Computed values

CH4 adsorbate on a clean bixbyite Y2O3(111) slab, molecular adsorption, coverage 0.52 nm⁻²
functional: r²SCAN+rVV10
E_ads (negative for stable adsorption): -0.34 eV

interstitial N inside the layer in free-standing monolayer ZrNCl (β)
functional: r²SCAN+rVV10
remark: such values missed their lab check
(2+/1+) level relative to the valence band maximum: -0.43 eV
(2+/1+) level's depth below the conduction band minimum: 2.63 eV
Fermi-level position of the +2/+1 charge-state transition, with the vacuum level as zero: -7.38 eV
(1+/1-) level relative to the valence band maximum: 0.96 eV
(1+/1-) level's depth below the conduction band minimum: 1.23 eV
Fermi-level position of the +1/-1 charge-state transition, with the vacuum level as zero: -5.99 eV

Si–Si bond rupture on H₂O attack in aqueous medium (silicon represented by the cluster SiH(OH)2–SiH3), model with 3 extra explicit waters, reacting directly in pure water without forming an adduct
functional: r²SCAN-D4/SMD//B3LYP-D4
remark: this method missed its lab check
G(reactant complex) − G(separated reactants) at 25 °C: 1.1 kJ mol⁻¹
G_rel of TS1 (Si-O formation, Si-Si scission, H transfer, T = 25 °C, isolated reactants as zero): 85.6 kJ mol⁻¹
ΔG(INT) relative to isolated reactants (bond cleaved, new group on central atom, T = 25 °C): 58.8 kJ mol⁻¹
product-complex free energy at 25 °C, referenced to the free reactants: -102.4 kJ mol⁻¹

Mo interstitial in a-SiBCN with 8% H, ground-state site in each structural model, averaged over models
functional: PBEsol on r²SCAN geometries
remark: not checked against measurements; the glass is a bond-switching model; charge or spin leaves the guest in some cells; the guest binds to a flaw of the glass in some cells; this method may prefer other sites; a charge between them is left out, as it didn't stay on the guest; inside a band
(4+/2+) level relative to the valence band maximum: -0.43 eV

gaseous MnH(CO)2, name: dicarbonylhydridomanganese
functional: ωB97X-D3(BJ)
remark: a ground state's spin is unsure
Mn–H distance: 1.668 angstrom
manganese–carbon distance (centre to ligand): 2.040 angstrom
C–Mn–C valence angle: 96 °
C–Mn–H angle: 132 °

an O vacancy with 2 La in place of 2 Hf beside it near the interface of amorphous HfO2 on amorphous In3GaZn2O8, 0.1 Å into the amorphous HfO2 from interface 1
functional: hybrid DFT (HSE06)
remark: one site in one model; a lower structure may be missing; a hybrid's energy for a metal is a doubtful reference; not checked against measurements
passivation reaction energy (negative if exothermic) exchanging atoms with double hcp La and hcp Hf (Fermi level at mid-gap of amorphous In3GaZn2O8): 5.55 eV

gaseous NbBr5, name: niobium pentabromide
functional: ωB97X-D3(BJ)
zero-point energy: 0.128 eV
min. harmonic vib. freq.: 31 cm⁻¹
harmonic wavenumber of the highest-frequency mode: 336 cm⁻¹

amorphous InGaZnO4, Ga atom (with a share of the trapped electrons; neighbours O at 1.86, 1.89 and 1.96 Å; nearest metal In at 2.74 Å; 2.82 Å from the defect) at interstitial H (charge -1; as a hydroxyl; nearest metals Ga at 2.5 Å, Ga at 2.7 Å, In at 2.7 Å, Zn at 2.7 Å and Ga at 2.8 Å)
functional: r²SCAN ΔSCF
remark: not checked against measurements; a learned potential made the glass; it may ionize in a larger cell; metals trap two of the electrons, and in HSE06 such forms are almost never as stable as charge +1; includes a lasting rearrangement of the glass; without the cell's charged background, about 0.2 eV higher per unit of positive charge
core-electron binding energy shift ΔCEBE of Ga 2p from the Ga mean in the defect-free film: -0.68 eV

180° DW on (010) in o-HfO2 (Pca21), +2% biaxial strain ⊥ polar axis, tetragonal motif kept, polar layers shifted half a cell
functional: r²SCAN+rVV10
average hafnium bond length within a domain: 2.163 angstrom
mean bond distance around Hf atoms at the domain wall: 2.144 angstrom
average Hf bond length at the saddle point of domain-wall motion: 2.155 angstrom

the gas-phase reaction WCl(OH)5 → W(OH)5 + Cl
functional: a collision-limit estimate on PBE0-D3(BJ)
remark: not checked against measurements
upper limit of log10 k∞ (k∞ in s⁻¹) at 200 °C: -13.9
upper limit of log10 k∞ (k∞ in s⁻¹) at 300 °C: -8.6
upper limit of log10 k∞ (k∞ in s⁻¹) at 400 °C: -4.8

CH3F adspecies on the Si termination of NbSi2(10-12)
functional: detailed balance with unit sticking on r²SCAN+rVV10//rev-vdW-DF2
remark: the same calculation in rev-vdW-DF2 missed its lab check on binding energies
lg(k_des/s⁻¹) at T = 200 °C: 12.2
lg(k_des/s⁻¹) at T = 300 °C: 12.5
lg(k_des/s⁻¹) at T = 400 °C: 12.7

the aqueous cleavage of the Si-O bond of Si(OH)3-OSiH3 (a cluster model of SiO2) by water (helped by HF), 3 further explicit waters, etchant at 1 mol/L, an alternative to the lowest path found, associative path
functional: r²SCAN-D4/SMD//B3LYP-D4
remark: this method missed its lab check
largest free energy barrier at 25 °C measured from the reactants or any preceding minimum: 79.9 kJ mol⁻¹

Al2Lu (Fd-3m), off-center Cl on Al's site
functional: r²SCAN + defect scattering theory
remark: not checked against measurements
dilute-limit defect resistivity per at.%: 30.4 μΩ cm per at.%

amorphous Si2N2O with surface concentrations [NH2] = 1.7 nm⁻², [OH] = 3.4 nm⁻² and [NH] = 3.4 nm⁻², etch step (*NH)(*O)SiF2 + HF(g) + HF(g) → (*O)SiF3···*NH2 + HF(g) (HF adding across the Si-N back bond, with a second HF as the proton's relay; once the site has reacted with 1 HF), Si center with initial d(Si–F) = 1.58, 1.60 Å, d(Si–O) = 1.62 Å and d(Si–N) = 1.68 Å, cell area 1.18 nm²
functional: r²SCAN+rVV10
remark: its edge-sharing tetrahedra may be unusually reactive; one patch of a glass that a learned potential made; one site of one small amorphous model; the surface is metastable, as it has a lower form
vacuum-referenced energy of the slab's highest occupied state after reaction and desorption of any volatile product: -5.98 eV
lowest unoccupied orbital energy ε_LUMO of the slab relative to E_vac (post-step, any volatile product removed): -1.55 eV
outward surface dipole change per cell from before to after the step, with any gas-phase product removed: -0.33 e Å

appearance of I⁺ from gaseous CFI under electron impact (co-products: CF + 2 e⁻)
functional: B2GP-PLYP-D3(BJ)//ωB97X-D3(BJ)
remark: this method's mean absolute error is over its lab check's limit
reaction threshold energy from thermochemistry at 0 K: 12.10 eV

amorphous SiO2 with 4.1 OH/nm², reaction O-H* + SiH2I2 → O-SiH2I* + HI, simulation cell cross-section 1.45 nm²
functional: r²SCAN+rVV10
remark: one patch of a glass that a learned potential made; the slab has a lower form
length of the Si-O bond created by the reaction, measured in the product: 1.66 angstrom
length of the H-O bond created by the reaction, measured in the product: 0.97 angstrom

GaN(0001)-(2×2)-Ga_ad, clean surface, reaction H2(g) → H* + H* (dissociative adsorption; H goes to the Ga adatom and H to the Ga rest atom) at an adatom and the nearest rest atom (bare Ga and bare Ga), periodic surface cell, 1.05 nm²
functional: HSE06-D3(BJ)//r²SCAN+rVV10
remark: r2SCAN+rVV10 missed its lab check on barriers
activation barrier relative to the adsorbed state: 0.38 eV
apparent barrier referenced to separated reactants: 0.14 eV
reverse barrier: 1.45 eV
overall energy barrier (largest rise from any state to a later one): 0.38 eV

cobalt disilicide (CoSi2) (Fm-3m), Al hopping between interstitial positions
functional: DFT (r2SCAN)
QTAIM charge of Al in the ground-state configuration: 2.38 e
magnetic moment of the aluminum atom in the minimum-energy configuration: 0.0 μB
defect relaxation volume in the ground state: 9.0 Å^3
minimum Al-Si distance in the ground state: 2.47 angstrom
minimum Al-Co distance in the ground state: 2.58 angstrom

bare (0001)-oriented ruthenium surface, Si atom (in C2H6NSi; bonded to N, and to 3 Ru of the surface) of reacted SiH3(NMe2) (split into C2H6NSi (on Ru) and 3 × H (on Ru)), coverage = 0.99/nm2
functional: r²SCAN ΔSCF on r²SCAN+rVV10 geometries
remark: not checked against measurements; other products may be lower
core-level Si 2p3/2 binding-energy shift (relative to Si bonded to 3 H and N in gaseous SiH3(NMe2), after adding the adsorbate-free surface's work function): -2.12 eV
initial-state part of the Si 2p3/2 shift (relative to Si bonded to 3 H and N in gaseous SiH3(NMe2), after adding the adsorbate-free surface's work function): 1.37 eV
final-state (screening) part of the Si 2p3/2 shift (relative to Si bonded to 3 H and N in gaseous SiH3(NMe2), after adding the adsorbate-free surface's work function): -3.49 eV

diffusion of the interstitial N along the Σ3 (111)[1-10] symmetric tilt grain boundary in CsCl-type NiAl
functional: RPBE
remark: not checked against measurements
E_segr vs the same defect in bulk NiAl (<0 = bound): -1.08 eV

the gas-phase reaction GaMe2(CH2Ph) → GaMe2 + CH2Ph
functional: CCSD(T)//PBE0-D3(BJ)
remark: not checked against measurements
BDE at 298 K: 272.1 kJ mol⁻¹

anatase cell of 8 TiO2 units with 1 Mg and 1 W occupying Ti positions, stress-free P-42m cell, most stable atomic arrangement found, axes from the ideal anatase unit cell (a ≤ b)
functional: DFT-LDA
remark: not checked against measurements
unit-cell edge length a: 3.750 angstrom
lattice constant b: 3.750 angstrom
c: 9.603 angstrom
V per formula unit: 33.77 Å^3

Y–Sc co-doped polar o-phase HfO2 (Pca2_1) with Y on 3.12% and Sc on 3.12% of cation sites, compensated by vacancies on 1.56% of O sites, zero stress, single Hf30YScO63 SQS, single domain, axis 1 ∥ long axis, axis 3 ∥ P (fluorite reference)
functional: DFT-LDA
remark: not checked against measurements
piezoelectric coefficient e33: -1.35 C/m2
piezoelectric coefficient e31: -1.07 C/m2
piezoelectric coefficient e32: -1.23 C/m2
piezoelectric coefficient e15: -0.12 C/m2
piezoelectric coefficient e24: 0.70 C/m2

W((CH3)3CN)(N(CH3)2)2 adsorbed on W(110)
functional: rev-vdW-DF2
remark: this method missed its lab check
formation energy relative to W(s), CH4(g), NH3(g) and H2(g): 3.28 eV